Computed values

compound, symmetry, system, functional, result, observed
ditungsten carbide (W2C), "P-31m, #162", -, r2SCAN meta-GGA, crystal density 16.82 g/cm^3; ΔE vs. competing phases 127 meV/atom; N(EF) 0.55 per eV per atom, "W2C (hexagonal): density 17.3 g/cm³ (theoretical (fully dense), approximate)"
PdIn, Pm-3m, interstitial H, r2SCAN meta-GGA, H binding energy (one added atom) -0.92 eV; change in cell volume induced by one extra hydrogen atom 5.2 Å^3; total magnetic moment of the cell with one extra H atom relative to the pristine cell 0.00 Bohr magnetons, -
Pr4O3I4, "Pmm2, #25", (001) facet, r²SCAN+rVV10, surface energy σ 0.14 J/m², -
thallium uranate (Tl2UO4), "Cmce, #64", -, r2SCAN meta-GGA, shear modulus 10 GPa; modulus of elasticity in tension 27 GPa, -
ZrIrPt2, "P4/mmm, #123", -, r2SCAN meta-GGA, crystal density 17.54 g/cm^3; ΔE vs. competing phases 29 meV/atom; crystal binding energy relative to isolated atoms 7.03 eV atom⁻¹; N(EF) 0.67 per eV per atom, -
Cd2P5, "F-43m, #216", neutral Cd-site vacancy, r2SCAN meta-GGA, vacancy-induced change in total magnetic moment 0.00 Bohr magnetons, -
ordered Sn0.5Si0.5S2, "I-4, #82", -, r2SCAN meta-GGA, calculated energy band gap 2.71 eV, -
VNiPt2, "I4/mmm, #139", -, r2SCAN meta-GGA, shear modulus 117 GPa; modulus of elasticity in tension 301 GPa, -